{"formula": "Tl₂CdGeS₄", "sg": "I4̄2m", "xc": "GW (G0W0@HSE06)", "calculated band gap E_g [eV]": 2.0}
{"formula": "In₂NP", "sg": "P3m1", "case": "(0001) in-plane biaxial strain of +1.5%, no out-of-plane cell relaxation", "xc": "HSE06", "calculated band gap E_g [eV]": 0.0}
{"formula": "Ta₄Au", "sg": "Fmmm", "case": "-3% isotropic strain within the (010) plane", "xc": "r2SCAN", "calculated band gap E_g [eV]": 0.0}
{"formula": "InAl3As2SbP", "sg": "Pm", "xc": "r²SCAN+rVV10", "calculated band gap E_g [eV]": 1.0}